Calculated properties

| formula | symmetry | case | theory | remark | result |
|---|---|---|---|---|---|
| HfMoN2 | P-3m1 | - | GGA-PBEsol | doubtful | average electron speed at the Fermi level 3.477 10⁵ m/s |
| trigonal GeSSe | #156 | -2.4% equibiaxial strain in (0001) | RPBE+D3 | - | strain energy 12.80 meV/atom; average of the two in-plane principal stresses (tension taken as positive) -3.815 GPa |
| BaAg2SnS4 | I222 | +0.5% biaxial strain in the (001) plane | r²SCAN | - | electron effective mass m* 0.31 m_0 |
| Nb3VO8 | Cmmm | -3% uniaxial strain along [010], other dimensions held | r²SCAN | not the ground state | magnetic moment per atom 0.33 μB/atom |
| BiSbI6 | - | sheet, -0.8% biaxial strain in its plane | GGA-PBEsol | - | theoretical bandgap 2.30 eV |
| tetragonal Hf3NbO8 | #123 | - | GGA-PBEsol | - | theoretical bandgap 0.00 eV |
| hexagonal Pd8Pb3Si | #187 | pressurized to 4 GPa | DFT-LDA | - | theoretical bandgap 0.00 eV |
| tetragonal SrSc2PbO6 | #123 | pressurized to 2 GPa | DFT-LDA | - | theoretical bandgap 0.00 eV |